First-principles data

Rb2LaThS4 [P2/m] / r²SCAN+rVV10 / worst-axis resistivity scaling figure of merit ρ0 × λ 43.5 ×10⁻¹⁶ Ω m²
tetragonal YCoGe3 [#107] / r²SCAN / worst-axis resistivity scaling figure of merit ρ0 × λ 23.4 ×10⁻¹⁶ Ω m²
rhombohedral manganese ditelluride (MnTe2) [#166] / r²SCAN+rVV10 / worst-axis resistivity scaling figure of merit ρ0 × λ 25.6 ×10⁻¹⁶ Ω m² / transport spin polarization 68 %
rhombohedral Bi6ZrO12 [#148] / r²SCAN / worst-axis resistivity scaling figure of merit ρ0 × λ 198 ×10⁻¹⁶ Ω m² / transport spin polarization -90 %
monoclinic BaPd2SnBi [#11] / r²SCAN+rVV10 / worst-axis resistivity scaling figure of merit ρ0 × λ 47.5 ×10⁻¹⁶ Ω m²
orthorhombic Y2Ni5Zn5 [#47] / r²SCAN / worst-axis resistivity scaling figure of merit ρ0 × λ 17.6 ×10⁻¹⁶ Ω m²
hexagonal Co2AsTe2 [#194] / r²SCAN+rVV10 / worst-axis resistivity scaling figure of merit ρ0 × λ 39.2 ×10⁻¹⁶ Ω m²
orthorhombic Sr4GaSn3 [#25] / r²SCAN / worst-axis resistivity scaling figure of merit ρ0 × λ 463 ×10⁻¹⁶ Ω m²
monoclinic NiCoS4 [#14] / r²SCAN / worst-axis resistivity scaling figure of merit ρ0 × λ 73.0 ×10⁻¹⁶ Ω m² / transport spin polarization 100 %
monoclinic Mo2Cr3B2 [#12] / r²SCAN / worst-axis resistivity scaling figure of merit ρ0 × λ 16.7 ×10⁻¹⁶ Ω m²
monoclinic CaMg3Zn3 [#11] / r²SCAN / worst-axis resistivity scaling figure of merit ρ0 × λ 21.6 ×10⁻¹⁶ Ω m²
monoclinic TiV2Mo6 [#12] / r²SCAN / worst-axis resistivity scaling figure of merit ρ0 × λ 11.1 ×10⁻¹⁶ Ω m²
monoclinic Ag8Au2Zn [#12] / r²SCAN / worst-axis resistivity scaling figure of merit ρ0 × λ 11.2 ×10⁻¹⁶ Ω m²
trigonal MgPd2Al2 [#164] / r²SCAN / worst-axis resistivity scaling figure of merit ρ0 × λ 10.5 ×10⁻¹⁶ Ω m²
orthorhombic HfGaSn [#63] / r²SCAN / worst-axis resistivity scaling figure of merit ρ0 × λ 17.2 ×10⁻¹⁶ Ω m²
hexagonal Mo2Ni3Ge [#194] / r²SCAN / worst-axis resistivity scaling figure of merit ρ0 × λ 22.8 ×10⁻¹⁶ Ω m²